First-principles data

formula  case  functional  remark  piezoelectric coefficient e33 [C m⁻²]  piezoelectric coefficient e31 [C m⁻²]  piezoelectric coefficient e32 [C m⁻²]  piezoelectric coefficient e15 [C m⁻²]  piezoelectric coefficient e24 [C m⁻²]
polar orthorhombic (Pca21) ZrO2 with La on 6.25% of the cation sites and Nb on 6.25% of the cation sites  (001) film at -2% biaxial strain, one quasi-random Zr28La2Nb2O64 cell, single domain, axis 1 the long one and 3 along the polarization as counted from fluorite  LDA  not checked against measurements  -1.59  -0.56  -1.70  0.04  1.16